Computed values

gaseous Ni(NH2)2, name: diamidonickel by binary-encounter-Bethe (BEB) theory on G0W0 levels//ωB97X-D3(BJ) (remark: not checked against measurements) → σ_ion (total, electron impact, 70 eV) 9.65 Å², σ_ion (total, electron impact, 100 eV) 9.73 Å², σ_ion (total, electron impact, 200 eV) 8.41 Å², σ_ion (total, electron impact, 500 eV) 5.44 Å², σ_ion (total, electron impact, 1000 eV) 3.47 Å²
aluminum (Al) in #225, B in an interstitial position neighboring a single vacancy by RPBE + defect scattering theory → dρ_0/dc (c → 0) 3.43 μΩ cm per at.%